Measurements on TaB (Cmcm) find a superconducting temperature of 4 K. When orthorhombic TaB (tantalum monoboride) in Cmcm is calculated with anisotropic Eliashberg theory in r2SCAN, the superconducting transition temperature from anisotropic Eliashberg theory with the r2SCAN functional is 0.0 K.
When chalcopyrite cadmium tin diphosphide is calculated with r2SCAN+rVV10, the average volume per atom is 25 Å³ per atom.
When cubic CaPtGe in P213 is calculated with PBEsol, the magnetic moment is 0.0 μB per atom.
We ran r2SCAN+U on monoclinic Li3Ti2O5 in C2/m and found that its average volume per atom is 9 Å³ per atom.
When orthorhombic BiVTeO6 in P21212 is calculated with r²SCAN, the average volume per atom is 16 Å³ per atom.
When sulvanite-type copper vanadium selenide is calculated with r2SCAN+rVV10, the magnetic moment is 0.0 μB per atom.
We ran r²SCAN on tetragonal Pd3PtAl4 in I4/mmm and found that its ratio of the two largest principal plasma energies (smaller/larger) is 1, its solar absorptance of a flat surface is 27 %, its visible light transmission (VLT) at 10 nm film thickness is 67 %, its −ε1/ε2 at 800 nm is 6.18, its reflectance at 800 nm is 93 % and its variation of reflectance R with polarisation at 800 nm is 1 points.
We ran r²SCAN on Zr3Pd3Sb4 in I-43d and found that its ρ_calc is 8.58 g/cm^3, its energy relative to the most stable decomposition products is 58 meV per atom and its cohesive energy is 4.71 eV atom⁻¹.
When tetragonal MnV2O6 (manganese(II) metavanadate) in P42/mnm is calculated with derived from displacements and Berry phases for the dielectric response (r2SCAN+U), the average frequency of the IR-active modes is 100 cm^-1.
When Zr3Nb4Zn2 in I4/mmm is calculated with r²SCAN, the magnetic moment is 0.0 μB per atom.
When a (110) slab of tetragonal GaSe (gallium monoselenide) in I4/mcm is calculated with r²SCAN, the γ_surf is 0.1 J m⁻².
When TmYO2(O2) in Cm (temperature: 300) is calculated with r²SCAN, the c-axis lattice thermal conductivity at 300 K from the Boltzmann transport equation with r2SCAN is 12.78 W/m·K.
We ran r2SCAN+rVV10 on monoclinic CaSnTe2 in C2/c and found that its ρ_calc is 5.34 g/cm^3 and its cohesive energy is 3.75 eV atom⁻¹.
When trigonal KNaGa10N10H2 in P3m1 (temperature: 300) is calculated with Boltzmann equation in PET-MAD, on a structure that the potential relaxed and DFT didn't, the average κL at 300 K (MLIP, BTE) is 36.16 W/m·K, the directionally averaged lattice thermal conductivity κL of the isotopically pure crystal at 300 K from the phonon BTE with an ML potential is 41.03 W/m·K, the mode-averaged relative phonon linewidth ⟨Γ/ω⟩ (MLFF + BTE, 300 K) is 0.51 %, the coherence (tunnelling) conductivity normalised to total κL at 300 K (BTE, MLIP force constants) is 0.59 %, the four-phonon scattering fraction for heat-carrying phonons at 300 K (BTE, MLIP) is 5.5 % and the phonon mean free path at 50% cumulative lattice thermal conductivity at 300 K (BTE, machine-learning potential) is 70.7 nm.
When hexagonal ordered NiSb0.5As0.5 (10-10) in P-6m2 (spin-unpolarized) is calculated with r2SCAN+rVV10, the γ_surf is 1.1 J m⁻².
When orthorhombic ordered InAs0.75P0.25 in Pmm2 is calculated with r2SCAN+rVV10, the ΔEf is -0.4 eV atom⁻¹.
We ran r2SCAN+rVV10, for the best-conducting or the mean polarisation on monoclinic AlHf3S6 in C2/m (remark: above a zero of ε1 at 1.97 eV that is too damped to count) and found that its lowest plasmon resonance energy (max-conductivity or avg. polarization) is 20.52 eV.
When hexagonal Ca2YCu2Si2S in P63/mmc is calculated with r²SCAN, the average volume per atom is 20 Å³ per atom.
We ran HSE06 on cubic Os3Ge4As3 in Im-3m and found that its calculated Eg is 0.9 eV.
We ran r²SCAN on rhombohedral SrNi2Ge (0001) in R-3m (spin-unpolarized) and found that its γ_surf is 1.0 J m⁻².
When orthorhombic Cs9AuO (010) in Cmmm is calculated with r²SCAN, the vacuum work function is 1.9 eV.
When orthorhombic Y3GeS2 in Immm is calculated with r2SCAN, for the best-conducting or the mean polarisation (remark: above a zero of ε1 at 1.33 eV that is too damped to count), the lowest plasmon resonance energy (max-conductivity or avg. polarization) is 16.89 eV.
When rhombohedral Sc6ZrN7 in R-3 is calculated with r²SCAN, the bulk modulus B is 221 GPa.
When rhombohedral Ag2NiTeO6 in R3 is calculated with r2SCAN+U, the ρ_calc is 6.72 g/cm^3.